Simulation summary

r²SCAN+rVV10 predicts that neutral V_{O} in Ru2Bi5O12 (C2/m, #12) (O-rich chemical potentials) has a formation energy of 2.13 eV.
DFT-r2SCAN gives neutral V_{N} in TaLuN2 (P63/mmc, #194) (N-rich chemical potentials) a formation energy of 4.62 eV.
r²SCAN+rVV10 predicts that a neutral Ag vacancy in AgCuZnSnTe4 (I-4) (Ag-rich) has a formation energy of 0.35 eV.
DFT-r2SCAN predicts that neutral V_{O} in ReFeSr2O6 (I4/m, #87) (O-rich chemical potentials) has a formation energy of 4.69 eV.
DFT-r2SCAN predicts that neutral V_{Zn} in L10 ZnPt (P4/mmm, #123) (Zn-rich chemical potentials) has a formation energy of 1.83 eV.
DFT-r2SCAN predicts that neutral V_{S} in GdFeO3-type ZrBaS3 (S-rich chemical potentials) has a formation energy of 3.13 eV.
DFT-r2SCAN predicts that neutral V_{Co} in Co3Fe13 (P4/mmm, #123) (Co-rich chemical potentials) has a formation energy of 2.52 eV.
DFT-r2SCAN predicts that neutral V_{Zn} in ordered CaHg0.5Zn0.5S2 (I-42m, #121) (Zn-rich chemical potentials) has a formation energy of 3.85 eV.
r²SCAN+U gives neutral V_{Fe} in FeYBa2O5 (P21/c, #14) (Fe-rich chemical potentials) a formation energy of 6.77 eV.
DFT-r2SCAN predicts that neutral V_{Cu} in AlCdCuS3 (Cm, #8) (Cu-rich chemical potentials) has a formation energy of 0.49 eV.
r²SCAN+rVV10 gives a neutral Ge vacancy in GeSiTe3 (P1) (Ge-rich) a formation energy of 1.47 eV.
DFT-r2SCAN predicts that a neutral N vacancy in Mg7SiN6 (Ibam) (N-rich) has a formation energy of 3.85 eV.
DFT-r2SCAN gives neutral V_{Sn} in ilmenite SnCdO3 (Sn-rich chemical potentials) a formation energy of 10.53 eV.
r²SCAN+rVV10 predicts that neutral V_{Ga} in Ga2AgAsSe2 (I-4m2, #119) (Ga-rich chemical potentials) has a formation energy of 2.76 eV.
r²SCAN+U predicts that a neutral Ni vacancy in Mg3NiO4 (R-3m) (Ni-rich) has a formation energy of 4.50 eV.
DFT-r2SCAN gives neutral V_{O} in CuAlO5As (P21/c, #14) (O-rich chemical potentials) a formation energy of 2.61 eV.